{"formula": "Ni3Sn4", "sg": "C2/m", "xc": "r2SCAN", "calculated density [g/cm^3]": 8.71, "ΔE vs. competing phases [meV per atom]": 7, "cohesive energy [eV atom⁻¹]": 4.03, "DOS at E_F [per eV per atom]": 0.39, "measured": "density = 8.64 g/cm³"}
{"formula": "AgCu2SbS4", "sg": "I-42m", "xc": "optB86b-vdW", "calculated density [g/cm^3]": 4.81, "ΔE vs. competing phases [meV per atom]": 39}
{"formula": "thallium thulium telluride (TlTmTe2)", "sg": "R-3m", "xc": "r2SCAN", "calculated density [g/cm^3]": 7.65, "ΔE vs. competing phases [meV per atom]": -55, "measured": "density = 7.58 g/cm³ (α-NaFeO2 type, X-ray density)"}
{"formula": "CuAsTe", "sg": "Pnma", "xc": "rev-vdW-DF2", "calculated density [g/cm^3]": 5.89, "ΔE vs. competing phases [meV per atom]": 17, "DOS at E_F [per eV per atom]": 0.21}
{"formula": "strontium niobium oxide (Sr5Nb4O15)", "sg": "P-3c1", "xc": "r2SCAN+rVV10", "calculated density [g/cm^3]": 5.51, "ΔE vs. competing phases [meV per atom]": -28, "cohesive energy [eV atom⁻¹]": 6.59, "measured": "Sr5Nb4O15 (phase not stated): density = 5.49 g/cm³ (from XRD lattice parameters)"}
{"formula": "intermetallic Na2Pd4Ga3", "sg": "Cmce", "xc": "r2SCAN", "calculated density [g/cm^3]": 7.37, "ΔE vs. competing phases [meV per atom]": 21, "cohesive energy [eV atom⁻¹]": 3.52, "DOS at E_F [per eV per atom]": 0.27}
{"formula": "Ga2Ge2Se5", "sg": "Pna21", "xc": "r2SCAN", "calculated density [g/cm^3]": 4.77, "ΔE vs. competing phases [meV per atom]": 22, "cohesive energy [eV atom⁻¹]": 3.37}
{"formula": "Pd3Te2Se6", "sg": "R-3", "xc": "r2SCAN", "calculated density [g/cm^3]": 6.75, "ΔE vs. competing phases [meV per atom]": 64, "cohesive energy [eV atom⁻¹]": 3.12, "DOS at E_F [per eV per atom]": 0.58}
{"formula": "CdIn2SiAs4", "sg": "I-42m", "xc": "r2SCAN+rVV10", "calculated density [g/cm^3]": 5.38, "ΔE vs. competing phases [meV per atom]": 4, "cohesive energy [eV atom⁻¹]": 3.23}
{"formula": "thallium aluminum fluoride (TlAlF4)", "sg": "C2/c", "xc": "r2SCAN", "calculated density [g/cm^3]": 6.25, "ΔE vs. competing phases [meV per atom]": -23, "cohesive energy [eV atom⁻¹]": 4.79, "measured": "TlAlF4 (tetragonal, P4/mmm): density = 6.09 g/cm³"}
{"formula": "Ba9Bi4H", "sg": "I4/m", "xc": "r2SCAN+rVV10", "calculated density [g/cm^3]": 6.04, "ΔE vs. competing phases [meV per atom]": 59, "cohesive energy [eV atom⁻¹]": 3.23, "DOS at E_F [per eV per atom]": 0.09}
{"formula": "perovskite DyFeO3", "xc": "r2SCAN+U", "calculated density [g/cm^3]": 7.87, "ΔE vs. competing phases [meV per atom]": -18, "measured": "density = 7.816 g/cm³ (single crystal, X-ray density, X-ray diffraction)"}